DFT results

1T-hafnium disulfide [P-3m1], point defect Mn_i / HSE06 / shortest Mn–S bond length, q = +2: 2.55 angstrom / shortest Mn–S bond length, q = +1: 2.54 angstrom